{"formula": "HfZr2SiO8", "sg": "Pm, #6", "xc": "vdW-DF2", "formation energy [eV/atom]": -3.5}
{"formula": "LaRu3SiSb", "sg": "P-6m2, #187", "xc": "DFT-PBEsol", "formation energy [eV/atom]": -0.4}
{"formula": "Fe2Pt3Pd3", "sg": "P4mm, #99", "xc": "DFT-PBE", "remark": "doubtful: it includes the strain energy of another functional's geometry", "formation energy [eV/atom]": -0.1}
{"formula": "Ta3Nb3C2N", "sg": "P3", "xc": "DFT-PBEsol", "formation energy [eV/atom]": -0.8}
{"formula": "HgZn5STe5", "sg": "P3m1, #156", "xc": "DFT (LDA)", "formation energy [eV/atom]": -0.3}
{"formula": "HfTiPt2S8", "sg": "C2/m, #12", "xc": "PET-MAD-S 1.6 (machine-learned potential)", "formation energy [eV/atom]": -1.0}
{"formula": "Mn2SSe", "sg": "C222, #21", "xc": "RPBE", "remark": "doubtful: it includes the strain energy of another functional's geometry", "formation energy [eV/atom]": -0.7}
{"formula": "HgSO4", "sg": "Pmn21, #31", "xc": "TPSS", "remark": "doubtful: it includes the strain energy of another functional's geometry", "formation energy [eV/atom]": -1.0, "observed": "formation enthalpy -704.17 kJ/mol (298 K)"}